First-principles data

(100) HfF4 with one additional HfF4 unit, reaction Hf(OCH3)3* + F* + CH3OH(g) → Hf(OCH3)4* + HF(g) at the added Hf atom (originally bonded to 6 F), 1.52 nm² slab cell / HSE06-D3(BJ)//r²SCAN+rVV10 (remark: not checked against measurements) / reaction energy of the ligand's uptake: 0.59 eV
fluorine-terminated m-ZrO2(-111) with a F surface density of 18.0 nm⁻², reaction Zr* + F* + HCOOH(g) → Zr(HCOO)* + HF(g) at a top Zr atom (originally bonded to 6 F; already out on the surface, 6.4 Å from its lattice site), with surface reconstruction, 1.33 nm² surface cell / ωB97M-V//r²SCAN+rVV10 (remark: not checked against measurements; includes a rearrangement of the surface; the surface has many rebuilt forms, and lower ones may exist; the surface is metastable, as it has a lower form) / reaction energy of the ligand's uptake: -0.49 eV